[r2SCAN meta-GGA] Hf4GaGeB2 in P-6m2: calculated energy band gap = 0.00 eV
[DFT-LDA] MnBSi in P21/m: calculated energy band gap = 0.00 eV
[r2SCAN meta-GGA] As4N6O in Pnnm: calculated energy band gap = 2.86 eV
[BLYP] rhombohedral As, +1.5% [11-20] uniaxial strain: calculated energy band gap = 0.00 eV [experimental value: unstrained As (grey amorphous): band gap = 1.2 eV (300 K)]
[HSE06+D3] Zr2TiS3Se3 in R3, +0.5% uniaxial strain along [11-20]: calculated energy band gap = 0.95 eV
[MN12-SX] ordered Mg0.5Hg0.25Zn0.25Se0.25Te0.75 in Pmm2: calculated energy band gap = 1.77 eV
[HSE06 hybrid DFT] ordered In0.25Al0.75As in Pmm2: calculated energy band gap = 2.02 eV
[r2SCAN meta-GGA] Sr2RuCuZn6 intermetallic in C2/m, +1% (001) biaxial strain: calculated energy band gap = 0.00 eV
[HSE06 hybrid DFT] FeIr3 intermetallic in Pm-3m: calculated energy band gap = 0.00 eV
[r2SCAN meta-GGA] molybdenum iron iridium silicide (MoFeIrSi) in R3m: calculated energy band gap = 0.00 eV
[r2SCAN meta-GGA] orthorhombic MnCoSi in Pnma, +2% uniaxial strain along [010], other dimensions held: calculated energy band gap = 0.00 eV
[LDA+SOC] YbMn2Ge2 in I4/mmm, -0.8% biaxial strain in the (001) plane (remark: not the ground state; 4f levels left out): calculated energy band gap = 0.00 eV